First-principles data

Compound  Symmetry  Method  Electron effective mass [mₑ]
Hf2SiS6  No. 162  TASK  0.43
sodium lithium scandium phosphide NaLi2ScP2  No. 164  mBJ  0.71
Pb2CdS2Se  No. 8  DFT (PBEsol)  0.23
Ca2HfZrO6  C2/m  DFT-LDA  0.71
potassium gallium selenide KGaSe2  No. 140  DFT (PBEsol)  0.39
Ba4TeO3  Pm-3m  DFT-LDA  0.44
RbAgH2Br4  No. 23  mTASK  0.58
Cu2ZnSiS2Te2  No. 42  r2SCAN meta-GGA  0.30
CdSbO2I  No. 11  HSE06 hybrid DFT  0.46
SbSeI  No. 186  r2SCAN+D3(BJ)  2.70
KAgB2O4  Cm  DFT (PBEsol)  0.78
CsRbKBi  F-43m  DFT (PBEsol)  0.07
MgAg2SnS4  P-42m  MGGAC  0.25
CaAgAsO4  No. 82  HSE06 hybrid DFT  0.50
RbHgBiBr3Cl3  No. 1  DFT (PBEsol)  0.82
calcium magnesium telluride CaMg3Te4  No. 215  r2SCAN meta-GGA  0.21